{"formula": "an extra Ta atom in organosilicate glass (SiCOH) with CH2 as a quarter of its bridges", "case": "charge +1, mean over cells' lowest sites", "xc": "r²SCAN", "remark": "this method missed its lab check; the glass is a bond-switching model", "separation of the tantalum atom from its closest neighbor [Å]": 1.77}